DFT results

| Crystal | Case | Theory | Remark | Result |
|---|---|---|---|---|
| methylated amorphous SiO2 (a model of SiOCH), with 2.8 Si-CH3 and 1.4 OH per nm², carrying the product of O-H* + Ru(EtCp)2 → O-Ru(EtCp)* + EtCpH | reaction Ru(EtCp)* + H2 → RuH(EtCp)* + H* (with that H on an atom that held the fragment), cell footprint 1.45 nm², gas pressure set to 10 Pa | transition-state theory on HSE06-D3(BJ)//r2SCAN+rVV10 | not checked against measurements; one patch of a glass that a learned potential made; the precursor's own reaction is doubtful; the product can fall back, so it assumes a further step that takes 1 s; the slab may have a lower form | log10 of the site-normalized net reaction rate in s⁻¹ at 150 °C, with competing channels neglected -14.9; log10 of the site-normalized net reaction rate in s⁻¹ at 250 °C, with competing channels neglected -14.0; log10 of the site-normalized net reaction rate in s⁻¹ at 350 °C, with competing channels neglected -13.4; log10 of the site-normalized net reaction rate in s⁻¹ at 450 °C, with competing channels neglected -13.0 |
| Mo(110) (clean surface) | reaction MoO2Cl2 → MoO2Cl* + Cl* at a full inhibitor layer of 1,2,4-triazole (bound by triazole → C2H3N3*; 2.6 per nm²), cell footprint 1.54 nm², gas pressure set to 10 Pa | transition-state theory on rev-vdW-DF2//r2SCAN+rVV10 | not checked against measurements; the product can fall back, so it assumes a further step that takes 1 s; with estimated vibrations | log10 of the site-normalized net reaction rate in s⁻¹ at 250 °C, with competing channels neglected 0.2; log10 of the site-normalized net reaction rate in s⁻¹ at 400 °C, with competing channels neglected 1.4; log10 of the site-normalized net reaction rate in s⁻¹ at 550 °C, with competing channels neglected 1.0 |
| W(110) (clean surface) | reaction MoOCl4 → MoOCl3* + Cl* at a full inhibitor layer of acetic acid (bound by AcOH → C2H3O2* + ½ H2; 7.4 per nm²), cell footprint 1.48 nm², gas pressure set to 10 Pa | transition-state theory on optB88-vdW//r2SCAN+rVV10 | not checked against measurements; each molecule is taken to wait as the bound ion; from a constrained structure, not a true saddle; the adsorbed precursor is ionized, so this holds only at about one per cell; the inhibitors move aside, over an unknown barrier; the product can fall back, so it assumes a further step that takes 1 s; the top may be a constrained point on the way into the layer; with estimated vibrations | log10 of the site-normalized net reaction rate in s⁻¹ at 250 °C, with competing channels neglected -14.7; log10 of the site-normalized net reaction rate in s⁻¹ at 400 °C, with competing channels neglected -10.0; log10 of the site-normalized net reaction rate in s⁻¹ at 550 °C, with competing channels neglected -9.1 |
| amorphous InGaZnO4 with 6.9 OH per nm² | reaction [C4H9S]* + MoO2Cl2 → Cl* + [C4H9S]MoO2Cl at a full inhibitor layer of butanethiol (bound by BuSH + OH* → C4H9S* + H2O; 5.2 per nm²), less one molecule per cell,, 1.16 nm² cell, gas at 10 Pa | transition-state theory on optB88-vdW//r2SCAN+rVV10 | not checked against measurements; an unconfirmed saddle; one patch of a glass that a learned potential made; the separated products may be too high; the slab has a lower form; with estimated vibrations | log10 of the site-normalized net reaction rate in s⁻¹ at 250 °C, with competing channels neglected 2.5; log10 of the site-normalized net reaction rate in s⁻¹ at 400 °C, with competing channels neglected 2.7; log10 of the site-normalized net reaction rate in s⁻¹ at 550 °C, with competing channels neglected 2.4 |
| amorphous HfO$_2$ with 6.7×10¹⁴ OH/cm² | reaction O-[C5H13O2Si]* + Hf(NMe2)4 → O-Hf(NMe2)3* + [C5H13O2Si]NMe2* (Hf(NMe2)4 = tetrakis(dimethylamido)hafnium) at a full inhibitor layer of trimethoxy(propyl)silane (bound by Si(nPr)(OMe)3 + H* → SiC5H13O2* + CH4O; 2.5 per nm²), cell footprint 1.19 nm², gas pressure set to 10 Pa | transition-state theory on ωB97M-V//r2SCAN+rVV10 | not checked against measurements; from a constrained structure, not a true saddle; one patch of a glass that a learned potential made; the final products' energy is unknown; with estimated vibrations | log10 of the site-normalized net reaction rate in s⁻¹ at 150 °C, with competing channels neglected -37.8; log10 of the site-normalized net reaction rate in s⁻¹ at 250 °C, with competing channels neglected -32.1; log10 of the site-normalized net reaction rate in s⁻¹ at 350 °C, with competing channels neglected -28.2 |
| amorphous Ta$_2$O$_5$ with 4.7×10¹⁴ OH/cm² | reaction MoCl5 → MoCl4* + Cl* (with one of the surface's O pulled off it and onto the Mo in the product's settled form), cell footprint 1.27 nm², gas pressure set to 10 Pa | transition-state theory on rev-vdW-DF2//r2SCAN+rVV10 | this method missed its lab check on sticking probabilities; a higher saddle may lie on the way; an upper limit; includes a surface proton's move; no saddle was found; one patch of a glass that a learned potential made; other bonds change too; the slab has a lower form | log10 of the site-normalized net reaction rate in s⁻¹ at 150 °C, with competing channels neglected 4.2; log10 of the site-normalized net reaction rate in s⁻¹ at 250 °C, with competing channels neglected 4.1; log10 of the site-normalized net reaction rate in s⁻¹ at 350 °C, with competing channels neglected 4.0; log10 of the site-normalized net reaction rate in s⁻¹ at 450 °C, with competing channels neglected 2.1 |
| Ru(0001) (clean surface) | reaction [C6H5N]H* + AlEt3 → [C6H5N]AlEt2* + C2H6 (AlEt3 = triethylaluminium) at a full inhibitor layer of aniline (bound by aniline → C6H6N* + ½ H2; 1.9 per nm²), cell footprint 1.57 nm², gas pressure set to 10 Pa | transition-state theory on optB88-vdW//r2SCAN+rVV10 | not checked against measurements; a higher saddle may lie on the way; with estimated vibrations | log10 of the site-normalized net reaction rate in s⁻¹ at 150 °C, with competing channels neglected 0.0; log10 of the site-normalized net reaction rate in s⁻¹ at 250 °C, with competing channels neglected 2.5; log10 of the site-normalized net reaction rate in s⁻¹ at 350 °C, with competing channels neglected 3.4 |
| amorphous TiO$_2$ with 4.1×10¹⁴ OH/cm² | reaction C5H13O3Si* + H2O → C5H14O3Si + OH* at a full inhibitor layer of trimethoxy(propyl)silane (bound by Si(nPr)(OMe)3 + H* → SiC5H13O2* + CH4O; 2.0 per nm²), cell footprint 1.46 nm², gas pressure set to 10 Pa | transition-state theory on rev-vdW-DF2//r2SCAN+rVV10 | r2SCAN+rVV10 missed its lab check on layers' densities and losses; one patch of a glass that a learned potential made; the loss may only thin the layer; the reference surface relaxed to a lower form; with estimated vibrations | log10 of the site-normalized net reaction rate in s⁻¹ at 150 °C, with competing channels neglected -6.5; log10 of the site-normalized net reaction rate in s⁻¹ at 250 °C, with competing channels neglected -4.0; log10 of the site-normalized net reaction rate in s⁻¹ at 350 °C, with competing channels neglected -2.8; log10 of the site-normalized net reaction rate in s⁻¹ at 450 °C, with competing channels neglected -2.2 |
| hydroxylated m-ZrO$_2$(-111) with 4.5 × 10¹⁴ bridging OH/cm² | reaction C3H9Si* + H2 → C3H10Si + H* at a full inhibitor layer of (dimethylamino)trimethylsilane (bound by SiMe3(NMe2) + H* → SiC3H9* + C2H7N; 3.0 per nm²), cell footprint 1.33 nm², gas pressure set to 10 Pa | transition-state theory on r2SCAN+rVV10 | this method missed its lab check on layers' densities and losses; with estimated vibrations | log10 of the site-normalized net reaction rate in s⁻¹ at 150 °C, with competing channels neglected -22.1; log10 of the site-normalized net reaction rate in s⁻¹ at 250 °C, with competing channels neglected -17.3; log10 of the site-normalized net reaction rate in s⁻¹ at 350 °C, with competing channels neglected -14.1; log10 of the site-normalized net reaction rate in s⁻¹ at 450 °C, with competing channels neglected -11.7 |
| Si(100)-(2×1), with one OH and one H on each dimer, and every OH on the same side of the row | reaction Si-H* + aniline → Si-NHPh* + H2, 1.18 nm² cell, gas at 10 Pa | transition-state theory on rev-vdW-DF2//r2SCAN+rVV10 | this method missed its lab check on sticking probabilities; with estimated vibrations | log10 of the site-normalized net reaction rate in s⁻¹ at 150 °C, with competing channels neglected -13.1; log10 of the site-normalized net reaction rate in s⁻¹ at 250 °C, with competing channels neglected -10.8; log10 of the site-normalized net reaction rate in s⁻¹ at 350 °C, with competing channels neglected -9.1; log10 of the site-normalized net reaction rate in s⁻¹ at 450 °C, with competing channels neglected -8.0 |
| pristine (100) surface of TiN | reaction [C2H6N]* + Ru(EtCp)2 → EtCp* + [C2H6N]Ru(EtCp) (Ru(EtCp)2 = bis(ethylcyclopentadienyl)ruthenium) at a full inhibitor layer of bis(dimethylamino)dimethylsilane (bound by SiMe2(NMe2)2 → SiC4H12N* + C2H6N*; 1.1 per nm²), less one molecule per cell,, cell footprint 1.78 nm², gas pressure set to 10 Pa | transition-state theory on r2SCAN+rVV10 | not checked against measurements; from a constrained structure, not a true saddle; the separated products may be too high; with estimated vibrations | log10 of the site-normalized net reaction rate in s⁻¹ at 150 °C, with competing channels neglected -25.4; log10 of the site-normalized net reaction rate in s⁻¹ at 250 °C, with competing channels neglected -19.9; log10 of the site-normalized net reaction rate in s⁻¹ at 350 °C, with competing channels neglected -16.2 |
| amorphous Al2O3 with 7.2 F per nm² | reaction SiMe3(NMe2) → SiMe3* + NMe2* (SiMe3(NMe2) = (dimethylamino)trimethylsilane), 1.11 nm² cell, gas at 10 Pa | transition-state theory on ωB97M-V//r2SCAN+rVV10 | r2SCAN+rVV10 missed its lab check on sticking probabilities; a product has no bond to the surface, and might desorb; one patch of a glass that a learned potential made; the product can fall back, so it assumes a further step that takes 1 s; the slab has a lower form; with estimated vibrations | log10 of the site-normalized net reaction rate in s⁻¹ at 150 °C, with competing channels neglected -11.9; log10 of the site-normalized net reaction rate in s⁻¹ at 250 °C, with competing channels neglected -9.2; log10 of the site-normalized net reaction rate in s⁻¹ at 350 °C, with competing channels neglected -8.4; log10 of the site-normalized net reaction rate in s⁻¹ at 450 °C, with competing channels neglected -9.2 |
| amorphous Si$_2$N$_2$O with surface coverages of 1.7 nm⁻² for NH$_2$, 3.4 nm⁻² for OH and 3.4 nm⁻² for NH | reaction O-H* + MoO2Cl2 → O-MoO2Cl* + HCl at a full inhibitor layer of (dimethylamino)trimethylsilane (bound by SiMe3(NMe2) + H* → SiC3H9* + C2H7N; 2.5 per nm²), less one molecule per cell,, cell footprint 1.18 nm², gas pressure set to 10 Pa | transition-state theory on rev-vdW-DF2//r2SCAN+rVV10 | not checked against measurements; its edge-sharing tetrahedra may be unusually reactive; one patch of a glass that a learned potential made; the slab has a lower form; with estimated vibrations | log10 of the site-normalized net reaction rate in s⁻¹ at 250 °C, with competing channels neglected 2.7; log10 of the site-normalized net reaction rate in s⁻¹ at 400 °C, with competing channels neglected 1.7; log10 of the site-normalized net reaction rate in s⁻¹ at 550 °C, with competing channels neglected 1.1 |
| NH$_2$/NH-terminated amorphous Si$_3$N$_4$ (4.3 NH$_2$/nm², 4.3 NH/nm²) | reaction [C5H7O2]* + Ru(tmm)(CO)3 → [C5H7O2]Ru(tmm)(CO)2* + CO (Ru(tmm)(CO)3 = tricarbonyl(trimethylenemethane)ruthenium) at a full inhibitor layer of acetylacetone (enol) (bound by Hacac + NH2* → C5H7O2* + NH3; 3.4 per nm²), less one molecule per cell,, cell footprint 1.16 nm², gas pressure set to 10 Pa | transition-state theory on ωB97M-V//r2SCAN+rVV10 | not checked against measurements; an unconfirmed saddle; its edge-sharing tetrahedra may be unusually reactive; one patch of a glass that a learned potential made; the slab has a lower form; with estimated vibrations | log10 of the site-normalized net reaction rate in s⁻¹ at 150 °C, with competing channels neglected -14.1; log10 of the site-normalized net reaction rate in s⁻¹ at 250 °C, with competing channels neglected -11.4; log10 of the site-normalized net reaction rate in s⁻¹ at 350 °C, with competing channels neglected -9.6 |
| bare (100)-oriented Ge surface reconstructed into a p(2×2) pattern of tilted dimers | reaction Ge2H6 → GeH2(GeH3)* + H*, cell footprint 1.28 nm², gas pressure set to 10 Pa | transition-state theory on HSE06-D3(BJ)//r2SCAN+rVV10 | r2SCAN+rVV10 missed its lab check on sticking probabilities; a lower path may exist; the product can fall back, so it assumes a further step that takes 1 s; with estimated vibrations | log10 of the site-normalized net reaction rate in s⁻¹ at 150 °C, with competing channels neglected 3.5; log10 of the site-normalized net reaction rate in s⁻¹ at 250 °C, with competing channels neglected 3.2; log10 of the site-normalized net reaction rate in s⁻¹ at 350 °C, with competing channels neglected 2.7; log10 of the site-normalized net reaction rate in s⁻¹ at 450 °C, with competing channels neglected 1.1 |
| amorphous WO3 with 4.1 OH per nm² (a model of tungsten's native oxide) | reaction pyridine → C5H5N(H)* (in which the surface's O-H bond parts, with what it took from the surface in brackets), 1.46 nm² cell, gas at 10 Pa | transition-state theory on optB88-vdW//r2SCAN+rVV10 | r2SCAN+rVV10 missed its lab check on sticking probabilities; no saddle was found; one patch of a glass that a learned potential made; the product can fall back, so it assumes a further step that takes 1 s | log10 of the site-normalized net reaction rate in s⁻¹ at 150 °C, with competing channels neglected 3.3; log10 of the site-normalized net reaction rate in s⁻¹ at 250 °C, with competing channels neglected 0.3; log10 of the site-normalized net reaction rate in s⁻¹ at 350 °C, with competing channels neglected -1.7; log10 of the site-normalized net reaction rate in s⁻¹ at 450 °C, with competing channels neglected -3.2 |
| Cu$_2$O(100) model of the Cu native oxide, with 5.6 bridging OH sites per nm² | reaction Ru(chd)(CO)3 → Ru(chd)(CO)2* + CO (Ru(chd)(CO)3 = tricarbonyl(1,3-cyclohexadiene)ruthenium), cell footprint 1.43 nm², gas pressure set to 10 Pa | transition-state theory on rev-vdW-DF2//r2SCAN+rVV10 | this method missed its lab check on sticking probabilities | log10 of the site-normalized net reaction rate in s⁻¹ at 150 °C, with competing channels neglected -10.2; log10 of the site-normalized net reaction rate in s⁻¹ at 250 °C, with competing channels neglected -8.6; log10 of the site-normalized net reaction rate in s⁻¹ at 350 °C, with competing channels neglected -7.5; log10 of the site-normalized net reaction rate in s⁻¹ at 450 °C, with competing channels neglected -6.6 |
| Cu(111) (clean surface) | reaction [C6H6N]* + Hf(OiPr)4 → OiPr* + [C6H6N]Hf(OiPr)3 (Hf(OiPr)4 = tetraisopropoxohafnium) at a full inhibitor layer of aniline (bound by aniline → C6H6N* + ½ H2; 5.4 per nm²), cell footprint 1.48 nm², gas pressure set to 10 Pa | transition-state theory on optB88-vdW//r2SCAN+rVV10 | not checked against measurements; a surface atom is drawn up, over an unknown barrier; an inhibitor lifts off the surface, over an unknown barrier; an unconfirmed saddle; with estimated vibrations | log10 of the site-normalized net reaction rate in s⁻¹ at 150 °C, with competing channels neglected -17.9; log10 of the site-normalized net reaction rate in s⁻¹ at 250 °C, with competing channels neglected -17.7; log10 of the site-normalized net reaction rate in s⁻¹ at 350 °C, with competing channels neglected -15.0 |
| bare Co(0001) | reaction CoCp2 → C10H9Co* + H* (by C-H scission; CoCp2 = bis(cyclopentadienyl)cobalt) at a full inhibitor layer of acetylacetone (enol) (bound by Hacac → C5H7O2* + ½ H2; 2.7 per nm²), less one molecule per cell,, 1.47 nm² cell, gas at 10 Pa | transition-state theory on optB88-vdW//r2SCAN+rVV10 | not checked against measurements; assumes that the H is carried off; its electronic state is in doubt; with estimated vibrations | log10 of the site-normalized net reaction rate in s⁻¹ at 150 °C, with competing channels neglected 4.3; log10 of the site-normalized net reaction rate in s⁻¹ at 250 °C, with competing channels neglected 4.2; log10 of the site-normalized net reaction rate in s⁻¹ at 350 °C, with competing channels neglected 4.0 |